Formula, Space group, System, Method, Remark, Result
AlN, -, "V_N, charge -1", DFT-r2SCAN, such values missed their lab check; the ground state's spin is unsure, "initial-state N 1s binding-energy shift from the perfect crystal (mean over 2 atoms 3.0 Å from the defect's centre, the lower in value of 2 sorts there) -0.38 eV; initial-state N 1s binding-energy shift from the perfect crystal (mean over 3 atoms 3.0 Å from the defect's centre, the higher in value of 2 sorts there) -0.28 eV; initial-state N 1s binding-energy shift from the perfect crystal (one atom 3.1 Å from the defect's centre) -0.52 eV; initial-state N 1s binding-energy shift from the perfect crystal (mean over 2 atoms 3.2 Å from the defect's centre, the 3rd highest in value of 3 sorts there) -0.70 eV; initial-state N 1s binding-energy shift from the perfect crystal (mean over 2 atoms 3.2 Å from the defect's centre, the 2nd highest in value of 3 sorts there) -0.59 eV; initial-state N 1s binding-energy shift from the perfect crystal (one atom 3.2 Å from the defect's centre, the highest in value of 3 sorts there) -0.54 eV"
isolated neutral N–La atom pair, -, "lowest electronic state found, head-on collision, by centre-of-mass energy", scalar-relativistic Hartree-Fock, not checked against measurements, distance of closest approach (at 3000 eV) 0.2974 Å
Zr2SnC MAX phase, P63/mmc, r2SCAN structure, LAK, -, ballistic conductance per area (across the (0001) plane) 0.348 ×10¹⁵ S/m²; ballistic conductance per area (across the (10-10) plane) 0.554 ×10¹⁵ S/m²; ballistic conductance per area (across the (11-20) plane) 0.559 ×10¹⁵ S/m²; ballistic conductance per area (across the (10-11) plane) 0.555 ×10¹⁵ S/m²
bare C54-TiSi2(001), -, "surface Ti atom (bonded to H and 8 Si, and to C of the adsorbate; 0.1 Å above the adsorbate-free surface's top heavy atom) beside intact adsorbed GaMe3, coverage 0.64 per nm²", RPBE ΔSCF on r2SCAN+rVV10 geometries, "its lab check passed, but had no case like this; the thin slab distorts; the surface is metastable, as it has a lower form; its calibration, in a metal, may not carry over; at best metastable, as a reacted form is lower", "core-level Ti 2p3/2 binding energy (from the Fermi level, calibrated to one measured line) 454.00 eV"
clean TiN(100) surface, -, "ordered monolayer of the thiol C12H26S (R-SH → RS* + ½ H2, R = dodecyl), 3.2 molecules per nm², 2 per cell", optB88-vdW on rev-vdW-DF2 geometries, this kind of calculation missed its lab check; such changes were mostly too negative; noisy by about 0.05 eV, change in work function on coating 0.88 eV
"native oxide of Co metal (wurtzite CoO(0001) model, 5.7 bridging OH groups per nm²)", -, "reaction O-H* + HfCp(OMe)3 → O-Hf(C5H5)(OMe)2* + MeOH (HfCp(OMe)3 = (cyclopentadienyl)trimethoxohafnium), 1.40 nm² cell", rev-vdW-DF2//r2SCAN+rVV10, r2SCAN+rVV10 missed its lab check on barriers; this method nearly closes the oxide's gap, transition-state energy (relative to the separated reactants) -1.37 eV
"Si(100)-(2×1), with one H on each dimer atom", -, "reaction MoCp2H2 → MoH(C5H5)2* + H* (opening one of the surface's Si-Si bonds; MoCp2H2 = bis(cyclopentadienyl)dihydridomolybdenum), 1.18 nm² cell, gas at 10 Pa", transition-state theory on r2SCAN+rVV10, this method missed its lab check on sticking probabilities, log10 of the prefactor of the reaction from the adsorbed state in s⁻¹ (250 °C) 12.2; log10 of the rate constant of the reaction from the adsorbed state in s⁻¹ (250 °C) -2.1
clean Si(001)-2×1 terminated by a monolayer of Ge, -, "reaction SiH4(g) → SiH3* + H* (dissociative adsorption) at the two atoms of one dimer (bare Ge and bare Ge), 2.36 nm² cell", transition-state theory on r2SCAN+rVV10, this method missed its lab check on barriers, "log10 of the rate constant of crossing the barrier in s⁻¹ (from the adsorbed state, 800 °C) 9.5"
non-crystalline InGaZnO₄, -, "O atom (bonded to 2 In and 1 Ga; 2.73 Å from the defect) at interstitial H (charge +1; as a hydroxyl; nearest metals In at 2.4 Å, Zn at 2.5 Å, Zn at 2.6 Å, In at 2.6 Å and Ga at 2.7 Å)", LAK on r2SCAN geometries, such values missed their lab check; a learned potential made the glass, quadrupole coupling C_Q of ¹⁷O 3.03 MHz
step in which adsorbed MoO₂Cl₂ and adsorbed H react to give adsorbed MoO₂Cl and adsorbed HCl on Mo(110), -, -, harmonic transition-state theory on r2SCAN+rVV10//rev-vdW-DF2, "the same calculation in rev-vdW-DF2 missed its lab check on barriers; probably too high; only an estimate, as no saddle converged", "log10 of the forward rate constant in s⁻¹ (200 °C, per site at unit coverages) -13.4; log10 of the forward rate constant in s⁻¹ (300 °C, per site at unit coverages) -8.4; log10 of the forward rate constant in s⁻¹ (400 °C, per site at unit coverages) -4.9; log10 of the backward rate constant in s⁻¹ (300 °C, per site at unit coverages) 9.8"
amorphous indium gallium zinc oxide with an atomic ratio of In:Ga:Zn = 2:1:3, -, "O atom (bonded to 2 In, 1 Ga and 1 Zn; 3.57 Å from the defect) at an O vacancy holding one H (charge +1; as H on metal; the missing O was bonded to 2 In and 2 Zn; nearest metals In at 1.9 Å, Zn at 1.9 Å, In at 2.4 Å, Zn at 2.4 Å and Zn at 3.7 Å)", LAK on r2SCAN geometries, such values missed their lab check; a learned potential made the glass, quadrupole coupling C_Q of ¹⁷O -1.86 MHz
gaseous PH2Cl, -, name: chlorophosphine, ωB97X-D3(BJ), -, Hirshfeld charge on the P atom 0.12 e; Hirshfeld charge on each H atom 0.00 e; Hirshfeld charge on the Cl atom -0.12 e